Simulation summary

When Zr(NMe2)4 adsorbed on bare InP(110) (intact molecule, surface coverage 0.68 nm^-2) is calculated with r2SCAN+rVV10, the shortest bond from adsorbate Zr to surface P is 2.87 Å, the shortest bond from adsorbate N to surface In is 2.29 Å, the largest change in Zr-N bond length on adsorption is 0.164 Å and the largest change in C-N bond length on adsorption is 0.024 Å.